1. amorphous InGaZnO4 of low density (4.75 g/cm³), Zn atom (bonded to 4 O at 1.89 to 2.06 Å), defect-free, quenched sample 3: r2SCAN meta-GGA (remark: such values missed their lab check; a learned potential made the glass) ⁶⁷Zn quadrupole coupling constant (C_Q) 27.1 MHz, EFG asymmetry parameter η 0.72